Calculated properties

| crystal | space group | functional | remark | result |
|---|---|---|---|---|
| FeIn3Ti2O10 | P21 | r²SCAN+U shifted to the HSE06 gap | - | refractive index at 589 nm (perpendicular to the ab plane) 2.22; refractive index at 589 nm (along b) 2.26; refractive index at 589 nm (along a) 2.36 |
| KCmO2 | R-3m | DFT-HSE06 | - | calculated band gap 4.03 eV |
| NiPt2Sn8 | P-1 | DFT-r2SCAN | - | mean Bader basin volume (Ni) 15.5 Å³; mean Bader basin volume (Pt) 23.6 Å³; mean Bader basin volume (Sn) 24.0 Å³ |
| Sr7Sb3N2 | I4/mmm | r²SCAN+rVV10 | - | calculated band gap with spin-orbit coupling 0.00 eV |
| ScCu6Zn6 | Immm | DFT-r2SCAN | - | mean Bader basin volume (Sc) 11.7 Å³; mean Bader basin volume (Cu) 13.2 Å³; mean Bader basin volume (Zn) 14.1 Å³ |
| K2WBr6 | I4/m | r²SCAN+U+rVV10 shifted to the HSE06 gap | - | calculated onset above band gap 0.41 eV; onset of direct absorption at 10 per μm 2.06 eV; direct absorption at 589 nm 14 per μm; efficiency of an ideal solar cell 0.5 μm thick by direct absorption 20.6 % |
| Y12Cu5In | Immm | DFT-r2SCAN | - | electrons per atom (filled shells, Y 4d) 2.1; band centre from the Fermi level (filled shells, Y 4d) -1.35 eV; electrons per atom (filled shells, Cu 3d) 9.7; band centre from the Fermi level (filled shells, Cu 3d) -3.40 eV; electrons per atom (filled shells, In 5s) 1.2; band centre from the Fermi level (filled shells, In 5s) -5.64 eV |
| NaHg2InBr4 | P1 | r²SCAN+rVV10 | - | formation energy -0.83 eV/atom |
| SrMn2C2 | I4/mmm | DFT-r2SCAN | - | mean interband ε2 from 800 to 2500 nm 13 |
| Hf2TiPd4As4 | Pm | DFT-r2SCAN | - | resistivity times mean free path along worst axis 219 ×10⁻¹⁶ Ω m² |
| TlIn2CrBr6 | P2_1/c | r²SCAN+U+rVV10 | - | magnetisation 0.11 T |
| NbO2 | C2 | DFT-r2SCAN | - | plasma frequency 1.97 eV; rms Fermi velocity 4.04 ×10⁵ m/s; resistivity times mean free path 51.4 ×10⁻¹⁶ Ω m²; lowest plasma frequency 0.66 eV; highest plasma frequency 3.18 eV; resistivity times mean free path along best axis 20.0 ×10⁻¹⁶ Ω m² |
| Ti6MnTe2 | P-62m | DFT-r2SCAN | - | calculated band gap 0.00 eV |
| Sc4CBr4Cl | C2/m | r²SCAN+rVV10 | - | field gradient Vzz (C) -0.77 ×10²¹ V/m²; field gradient's asymmetry (C) 0.17; field gradient Vzz (Cl) -9.21 ×10²¹ V/m²; field gradient's asymmetry (Cl) 0.42; quadrupole coupling size (Cl) 18.2 MHz; highest NQR line (Cl) 9.37 MHz |
| NaAg3O2 | Ibam | r²SCAN shifted to the HSE06 gap | - | refractive index at 589 nm (along a) 2.48; refractive index at 589 nm (along b) 2.55; refractive index at 589 nm (along c) 2.65 |
| PrMo6S8 | R-3 | DFT-r2SCAN | - | electrons per atom (filled shells, Pr 5d) 1.7; electrons per atom (filled shells, Mo 4d) 5.2; band centre from the Fermi level (filled shells, Mo 4d) -2.62 eV; electrons per atom (filled shells, S 3p) 4.5; band centre from the Fermi level (filled shells, S 3p) -3.91 eV |
| beta-Zn3(BO3)(PO4) | - | DFT-r2SCAN | - | distance to the next valence band 0.00 eV |
| SrIr2GeAs | I4mm | DFT-r2SCAN | - | states at the Fermi level 0.34 per eV per atom |
| La2HfVN5 | Cmc2_1 | DFT-r2SCAN | - | bulk modulus 137 GPa |
| InGaBr2 | P2_1/m | r²SCAN+rVV10 | - | hole density of states mass 0.59 m_e; effective density of valence states at 300 K 1.1e+19 per cm³; distance to the next valence band 0.99 eV |
| K4Al2Nb11O20F | I4/mmm | DFT-r2SCAN | - | quadrupole coupling size (Al) 2.14 MHz; highest NQR line (Al) 0.641 MHz; field gradient Vzz (F) 6.78 ×10²¹ V/m²; field gradient's asymmetry (F) 0.00 |
| YPt2Zn4 | P4_2/mnm | DFT-r2SCAN | - | mean Bader basin volume (Y) 15.2 Å³; mean Bader basin volume (Pt) 24.6 Å³; mean Bader basin volume (Zn) 13.2 Å³ |
| C14H19ClO | P2_1/m | r²SCAN with spin–orbit coupling | - | valence spin splitting 0.00 meV; valence spin splitting coefficient α 0.00 eV Å; conduction spin splitting 0.00 meV; conduction spin splitting coefficient α 0.00 eV Å |
| Ti2TaSn | Cmcm | DFT-r2SCAN | - | bulk modulus 144 GPa |
| In2ZrS3 | P21/m | r²SCAN+rVV10 shifted to the HSE06 gap | - | calculated onset above band gap 0.25 eV; onset of direct absorption at 10 per μm 1.72 eV; direct absorption at 589 nm 40 per μm; efficiency of an ideal solar cell 0.5 μm thick by direct absorption 4.1 % |
| PuGa3 | P6_3/mmc | DFT-r2SCAN | - | magnetic moment 0.00 μB/atom |
| CsZnScTe2Se | Cmcm | r²SCAN+rVV10 shifted to the HSE06 gap | - | refractive index at 589 nm (along a) 3.28; refractive index at 589 nm (along b) 2.75; refractive index at 589 nm (along c) 2.99 |
| LiTaIr2 | Fm-3m | DFT-r2SCAN | - | permittivity at 633 nm (ε1) -7.8; permittivity at 633 nm (ε2) 23 |
| SrAg2Sb2 | P4/nmm | r²SCAN+rVV10 | - | formation energy -0.49 eV/atom |
| ZrFe2Si2 | I4/mmm | DFT-r2SCAN | metallic, and in good metals electrons carry most of the heat | bulk over shear modulus 1.95; longitudinal sound speed 6.70 km/s; transverse sound speed 3.69 km/s; mean sound speed 4.12 km/s; Debye temperature 505 K; minimum lattice thermal conductivity 1.3 W/(m K) |
| Fe2Ni9Ag | P4/mmm | DFT-r2SCAN | - | calculated band gap 0.00 eV |
| YV2Co2 | I4/mmm | DFT-r2SCAN | - | wavelength (dip in reflectance) 390 nm; reflectance (dip in reflectance) 53 % |